DFT results

1. 4H-SiC, palladium substitutional on silicon (Pd_Si), 4H polytype, charge -1, spin 3/2, on the hexagonal site of Si, about C3v symmetry, nucleus: Pd with 4 C at 2.08 to 2.09 Å, part of the defect and with the most spin: r²SCAN on HSE06 geometries N↑ − N↓ in the atom's Voronoi cell 0.966 electrons
2. zincblende InP in F-43m, indium-on-phosphorus antisite (In_P), charge +3, spin 1/2, about Cs symmetry, nucleus: In with 4 P at 2.54 to 2.61 Å, 5.8 Å from the atom with the most spin, mean of 2 alike: HSE (remark: this charge is never the stable one) N↑ − N↓ in the atom's Voronoi cell 0.018 electrons, s-projected spin magnetization within the atom's PAW sphere 0.003 electrons, atomic p spin population ρp (PAW sphere) 0.014 electrons, atomic d spin population ρd (PAW sphere) 0.004 electrons
3. cubic diamond (C), boron substitutional adjacent to a boron substitutional (B_C–B_C), charge -1, spin 1/2, about D3d symmetry, nucleus: C with 4 C at 1.53 to 1.55 Å, 2.54 Å from the atom with the most spin, mean of 12 alike: r²SCAN on HSE06 geometries N↑ − N↓ in the atom's Voronoi cell 0.002 electrons
4. polar orthorhombic HfO2 in Pca2_1, yttrium substitutional on hafnium adjacent to a vacant oxygen site (Y_Hf–Va_O), charge 0, spin 1/2, on the O site with 3 Hf at a mean 2.10 Å, about C1 symmetry, nucleus: O with 3 Hf at 2.07 to 2.16 Å and 1 Y at 3.01 Å, 4.76 Å from the atom with the most spin: r²SCAN on HSE06 geometries (remark: the electron may be partly the host's own) N↑ − N↓ in the atom's Voronoi cell 0.041 electrons
5. zinc-blende GaAs in F-43m, vanadium (V, which isn't a vacancy) on Ga's site, charge -1, spin 3/2, about C3v symmetry, nucleus: As with 4 Ga at 2.44 to 2.45 Å, 6.31 Å from the atom with the most spin, mean of 3 alike: DD-PBE0 on HSE06 geometries N↑ − N↓ in the atom's Voronoi cell 0.012 electrons
6. monoclinic ZrO2, chlorine substitutional on oxygen adjacent to a lanthanum substitutional on zirconium (Cl_O–La_Zr), charge -1, spin 1/2, on the O site with 3 Zr at a mean 2.09 Å, about C1 symmetry, nucleus: La with 6 O at 2.24 to 2.47 Å and 1 Cl at 2.78 Å, part of the defect, 3.66 Å from the atom with the most spin: DD-PBE0 on HSE06 geometries N↑ − N↓ in the atom's Voronoi cell 0.003 electrons
7. hexagonal La2O3 in P-3m1, aluminum substitutional on lanthanum adjacent to a vacant oxygen site (Al_La–Va_O), charge +1, spin 1/2, on the O site with 6 La at a mean 2.73 Å, about Cs symmetry, nucleus: La with 6 O at 2.32 to 2.70 Å, 4.15 Å from the atom with the most spin, mean of 2 alike: DD-PBE0 on HSE06 geometries N↑ − N↓ in the atom's Voronoi cell 0.104 electrons
8. β-Si3N4, rhodium substitutional on silicon (Rh_Si), charge 0, spin 1/2, about Cs symmetry, nucleus: Si with 4 N at 1.71 to 1.75 Å, 2.96 Å from the atom with the most spin, mean of 2 alike: DD-PBE0 on HSE06 geometries N↑ − N↓ in the atom's Voronoi cell 0.003 electrons
9. diamond cubic Si in Fd-3m, gold substitutional adjacent to the manganese interstitial (Au_Si–Mn_i), charge +1, spin 3/2, about C3v symmetry, nucleus: Mn with 9 Si at 2.51 to 2.77 Å and 1 Au at 2.57 Å, part of the defect and with the most spin: PBEsol on HSE06 geometries (remark: may be spin-contaminated; sensitive to the k-mesh) N↑ − N↓ in the atom's Voronoi cell 2.936 electrons
10. hafnon (HfSiO4), nitrogen substitutional on oxygen adjacent to an yttrium substitutional on hafnium (N_O–Y_Hf), charge 0, spin 1, about Cs symmetry, nucleus: Si with 3 O at 1.58 to 1.60 Å and 1 N at 1.77 Å, 1.77 Å from the atom with the most spin: PBEsol on HSE06 geometries N↑ − N↓ in the atom's Voronoi cell 0.002 electrons
11. HfZrO4 in Pc, silicon substitutional on hafnium adjacent to a silicon substitutional on hafnium (Si_Hf–Si_Hf), polar orthorhombic phase, Hf and Zr in alternate (001) planes, charge -1, spin 1/2, about C1 symmetry, nucleus: Si with 5 O at 1.71 to 1.83 Å, part of the defect, 6.45 Å from the atom with the most spin: PBEsol on HSE06 geometries (remark: this charge is never the stable one) N↑ − N↓ in the atom's Voronoi cell 0.000 electrons
12. rutile SnO2 in P42/mnm, Cu on Sn's site, charge 0, spin 3/2, about C2v symmetry, nucleus: Sn with 6 O at 2.05 to 2.09 Å, 3.15 Å from the atom with the most spin, mean of 2 alike: HSE (remark: the ground state is unsure) N↑ − N↓ in the atom's Voronoi cell -0.002 electrons, s-projected spin magnetization within the atom's PAW sphere -0.004 electrons, atomic p spin population ρp (PAW sphere) -0.001 electrons, atomic d spin population ρd (PAW sphere) 0.001 electrons
13. MgO in Fm-3m, zinc substitutional on magnesium (Zn_Mg), charge +1, spin 1/2, about D2h symmetry, nucleus: Zn with 6 O at 2.02 to 2.13 Å, part of the defect, 2.02 Å from the atom with the most spin: r²SCAN on HSE06 geometries N↑ − N↓ in the atom's Voronoi cell 0.122 electrons
14. wurtzite GaN, silicon substitutional on gallium adjacent to a nitrogen self-interstitial (Si_Ga–N_i), charge +1, spin 1/2, about Cs symmetry, nucleus: Ga with 4 N at 1.96 Å, 2.9 Å from the atom with the most spin: HSE N↑ − N↓ in the atom's Voronoi cell 0.002 electrons, s-projected spin magnetization within the atom's PAW sphere -0.001 electrons, atomic p spin population ρp (PAW sphere) -0.001 electrons, atomic d spin population ρd (PAW sphere) 0.001 electrons